Calculated properties

PBEsol gives HfTiSi<sub>2</sub> (Pmc2<sub>1</sub>) (ε_[010] = -1%, uniaxial) a calculated E<sub>gap</sub> of 0.0 eV.
PBE gives CsRbPb<sub>2</sub>Cl<sub>6</sub> (P4/mmm) a calculated smallest valence-to-conduction band gap at the same k-point of 2.109 eV.